Crystal & Space group & Case & Functional & Remark & ΔE$_f$ [eV] \\
\hline
BaTiO3 & Pm & neutral O interstitial, under -1% of biaxial strain in the (001) plane, 30-atom cell, from the pure elements & GGA-PBEsol & - & 1.73 \\
ordered Mg$_{0.5}$Zn$_{0.5}$O & No. 12 & neutral V$_\text{Mg}$ center, 48-atom cell, chemical potentials of the pure elements & DFT-LDA & doubtful: it includes the strain energy of another functional's geometry & 8.22 \\
rock-salt silver(I) chloride & No. 225 & neutral Ag$_\text{i}$ center, 32-atom cell, Ag-rich growth conditions & r2SCAN meta-GGA & doubtful: it includes the strain energy of another functional's geometry & 1.75 \\
GaAl3N4 & P3m1 & neutral Ga interstitial, under +3% of biaxial strain in the (0001) plane, 32-atom cell, from the pure elements & r2SCAN meta-GGA & doubtful: it includes the strain energy of another functional's geometry & 9.17 \\
LiBC$_5$ & No. 38 & neutral V$_\text{C}$ center (site 1 of 3), 28-atom cell, chemical potentials of the pure elements & GGA-PBEsol & doubtful: it includes the strain energy of another functional's geometry & 6.76 \\
cadmium gallate spinel & - & neutral H$_\text{i}$ center, 28-atom cell, chemical potentials of the pure elements & GGA-PBE & - & 1.41 \\
Cu (copper) & - & neutral H$_\text{i}$ center, 27-atom cell, chemical potentials of the pure elements & PET-OMat-S (machine-learned potential) & - & 0.40 \\
InAlO$_3$ & No. 161 & neutral V$_\text{Al}$ center, 40-atom cell, chemical potentials of the pure elements & GGA-PBE & - & 11.70 \\
Si2GeN4 & P21/m & neutral N vacancy (site 2 of 4), 28-atom cell, from the pure elements & DFT-LDA & - & 5.03 \\
marcasite-type FeP2 & Pnnm & neutral Fe vacancy, 24-atom cell, P-rich & r2SCAN meta-GGA & - & 2.30 \\
Ni2CuZn & Fm-3m & neutral Ni vacancy, 32-atom cell, from the pure elements & GGA-PBEsol & - & 0.96 \\
PtTe2 & P-3m1 & neutral Te-on-Pt antisite, 27-atom cell, Pt-rich & PET-OMat-S (machine-learned potential) & - & 2.58 \\
TiGeCSi & No. 156 & neutral V$_\text{C}$ center, 36-atom cell, chemical potentials of the pure elements & PET-MAD-S 1.6 (machine-learned potential) & - & 0.29 \\
zinc-blende InP & F-43m & neutral H interstitial, 32-atom cell, In-rich & PBE+D4 & doubtful: it includes the strain energy of another functional's geometry & 1.57 \\
ordered Al$_{0.25}$In$_{0.75}$P & No. 215 & neutral Li$_\text{i}$ center, 32-atom cell, chemical potentials of the pure elements & r2SCAN+D3(BJ)-ATM & - & 0.50 \\
NbTaO$_5$ & No. 6 & neutral V$_\text{O}$ center (next to 2 Nb), 28-atom cell, chemical potentials of the pure elements & MACE-MPA-0+D3(BJ) (machine-learned potential) & doubtful & 4.35 \\